compound, space group, case, functional, result
body-centered cubic Ta, -, (001) in-plane biaxial strain of +0.5%, DFT (r2SCAN), ρ0λ within the basal plane 4.398 10⁻¹⁶ Ω m²; ρλ product along [001] 4.259 10⁻¹⁶ Ω m²; energy difference ΔE with respect to the unstrained lattice 0.766 meV per atom; mean in-plane stress σ∥ (positive = tensile) 1.300 GPa
PtAl, "R-3m, rhombohedral", -, DFT (r2SCAN), ρ0λ within the basal plane 13.68 10⁻¹⁶ Ω m²; ρλ product along [001] 7.354 10⁻¹⁶ Ω m²
D022 HfAl3, -, -, DFT (PBEsol), ρ0λ within the basal plane 14.88 10⁻¹⁶ Ω m²; ρλ product along [001] 15.72 10⁻¹⁶ Ω m²
δ-TiH2, "Fm-3m, cubic", (001) in-plane biaxial strain of -1.5%, DFT (PBEsol), ρ0λ within the basal plane 12.69 10⁻¹⁶ Ω m²; ρλ product along [001] 13.93 10⁻¹⁶ Ω m²; energy difference ΔE with respect to the unstrained lattice -1.141 meV per atom; mean in-plane stress σ∥ (positive = tensile) 0.675 GPa
B2 MgAg, -, (001) in-plane biaxial strain of +1.5%, PBE+D3(BJ), ρ0λ within the basal plane 8.957 10⁻¹⁶ Ω m²; ρλ product along [001] 9.024 10⁻¹⁶ Ω m²; energy difference ΔE with respect to the unstrained lattice 1.110 meV per atom
alpha-Ti, "P63/mmc, hexagonal", -, DFT (PBEsol), ρ0λ within the basal plane 12.46 10⁻¹⁶ Ω m²; ρλ product along [001] 9.663 10⁻¹⁶ Ω m²
TiTaN2, P-6m2, on the lattice of HfTaN2, DFT (PBEsol), ρ0λ within the basal plane 18.23 10⁻¹⁶ Ω m²; ρλ product along [001] 7.291 10⁻¹⁶ Ω m²
hexagonal close-packed Mg, -, 2 GPa, DFT (r2SCAN), ρ0λ within the basal plane 10.86 10⁻¹⁶ Ω m²; ρλ product along [001] 9.819 10⁻¹⁶ Ω m²
RhRu3, "P-6m2, hexagonal", -, DFT (r2SCAN), ρ0λ within the basal plane 4.822 10⁻¹⁶ Ω m²; ρλ product along [001] 7.653 10⁻¹⁶ Ω m²
TaRhAl2, P4/mmm, on the lattice of TaRhCo2, DFT (PBEsol), ρ0λ within the basal plane 8.182 10⁻¹⁶ Ω m²; ρλ product along [001] 14.56 10⁻¹⁶ Ω m²
hcp Hf, "P63/mmc, hexagonal", -, revPBE, ρ0λ within the basal plane 15.19 10⁻¹⁶ Ω m²; ρλ product along [001] 12.38 10⁻¹⁶ Ω m²
delta′-NbN, "P63/mmc, hexagonal", -, DFT (PBEsol), ρ0λ within the basal plane 24.13 10⁻¹⁶ Ω m²; ρλ product along [001] 16.18 10⁻¹⁶ Ω m²
TiNbC, "R3m, rhombohedral", -, DFT (r2SCAN), ρ0λ within the basal plane 11.65 10⁻¹⁶ Ω m²; ρλ product along [001] 8.275 10⁻¹⁶ Ω m²
AlB2-type NbB2, P6/mmm, at 6 GPa, DFT (r2SCAN), ρ0λ within the basal plane 6.120 10⁻¹⁶ Ω m²; ρλ product along [001] 5.735 10⁻¹⁶ Ω m²
rock-salt NbC, "Fm-3m, cubic", (111) in-plane biaxial strain of +1.6%, DFT (PBEsol), ρ0λ within the basal plane 7.274 10⁻¹⁶ Ω m²; ρλ product along [001] 6.970 10⁻¹⁶ Ω m²; energy difference ΔE with respect to the unstrained lattice 10.30 meV per atom; mean in-plane stress σ∥ (positive = tensile) 9.203 GPa
WTaAl2, "P4/mmm, tetragonal", using the TiTaAl2 cell parameters, DFT (r2SCAN), ρ0λ within the basal plane 8.091 10⁻¹⁶ Ω m²; ρλ product along [001] 9.914 10⁻¹⁶ Ω m²